When pinacolborane adsorbed on amorphous SiO2 with 4.1 OH per nm² (1.45 nm² cell, gas at 10 Pa) is calculated with transition-state theory on optB88-vdW//r²SCAN+rVV10 (remark: not checked against measurements; one patch of a glass that a learned potential made; the slab has a lower form), the log10(θ) at adsorption-desorption equilibrium for the intact molecule, 250 °C, reactions ignored is -2.3.
We ran transition-state theory on rev-vdW-DF2//r²SCAN+rVV10 on HfCl4 adsorbed on a full inhibitor layer of 1,3-dimethylimidazol-2-ylidene (bound by IMe → C5H7N2* + ½ H2; 3.8 per nm²) on clean (0001) surface of ruthenium (1.57 nm² cell, gas at 10 Pa) (remark: not checked against measurements; with estimated vibrations) and found that its log10(θ) at adsorption-desorption equilibrium for the intact molecule, 250 °C, reactions ignored is -9.0.
We ran transition-state theory on HSE06-D3(BJ)//r²SCAN+rVV10 on tricarbonyl(trimethylenemethane)ruthenium adsorbed on a full inhibitor layer of acetic acid (bound by AcOH + NH2* → C2H3O2* + NH3; 4.3 per nm²), less one molecule per cell, on amorphous Si3N4 with 4.3×10¹⁴ cm⁻² NH2 and 4.3×10¹⁴ cm⁻² NH (1.16 nm² cell, gas at 10 Pa) (remark: not checked against measurements; one patch of a glass that a learned potential made; the slab has a lower form; with estimated vibrations) and found that its log10(θ) at adsorption-desorption equilibrium for the intact molecule, 250 °C, reactions ignored is -8.1.
We ran transition-state theory on optB88-vdW//r²SCAN+rVV10 on MoOF4 adsorbed on a full inhibitor layer of bis(dimethylamino)dimethylsilane (bound by SiMe2(NMe2)2 + H* → SiC4H12N* + C2H7N; 1.8 per nm²) on a-Al2O3 with a surface OH coverage of 7.2 per nm² (1.11 nm² cell, gas at 10 Pa) (remark: not checked against measurements; one patch of a glass that a learned potential made; the slab has a lower form; with estimated vibrations) and found that its log10(θ) at adsorption-desorption equilibrium for the intact molecule, 400 °C, reactions ignored is -3.8.
When bis(ethylbenzene)molybdenum adsorbed on a full inhibitor layer of butanal (bound by butanal → C4H7O* + ½ H2; 4.0 per nm²), less one molecule per cell, on clean (110) surface of tungsten (1.48 nm² cell, gas at 10 Pa) is calculated with transition-state theory on rev-vdW-DF2//r²SCAN+rVV10 (remark: not checked against measurements; with estimated vibrations), the log10(θ) at adsorption-desorption equilibrium for the intact molecule, 250 °C, reactions ignored is -7.0.